Computed values

[r2SCAN+rVV10] HfO₂:Mn (Pca2₁, 3.12% cation-site substitution, 1.56% of O sites vacant for charge balance), no applied stress, one SQS realization with cell contents Hf₃₁MnO₆₃: average Born effective charge of Mn = 2.45 e, average Born effective charge of Hf = 5.18 e, average Born effective charge of O = -2.59 e
[r2SCAN+rVV10] charge-compensated Mn-doped tetragonal ZrO₂ (P42/nmc) with Mn on 3.12% of cation sites and vacancies on 1.56% of O sites, no applied stress, one SQS realization with cell contents Zr₃₁MnO₆₃: average Born effective charge of Mn = 2.55 e, average Born effective charge of Zr = 5.42 e, average Born effective charge of O = -2.71 e